{"compound": "Rb2Tl2HgMn5Te8", "space_group": "Pba2", "method": "r2SCAN+rVV10", "mass per unit volume [g cm⁻³]": 5.97, "formation energy ΔE_cp relative to the most competing phases [meV/atom]": 12, "E_coh [eV/atom]": 3.12}
{"compound": "Mg3ZnO2(NO3)(OH)3", "space_group": "P2_1", "method": "HSE06", "calculated smallest valence-to-conduction band separation at the same k-point [eV]": 3.74}